With dielectric-dependent r²SCAN hybrid on r²SCAN geometries, we obtain for molybdenum on the silicon sublattice at the Si core of a vacancy-type Frank partial in hexagonal silicon carbide (P6_3mc) (4H polytype, b = 1/4[0001], ξ along ⟨11-20⟩, faulted (0001) plane, lowest-energy core among those searched, 12.3 Å line length per defect) (remark: the same calculation in r2SCAN missed its lab check in Si) a binding energy to the dislocation (positive if they attract, charge 0) of 1.43 eV.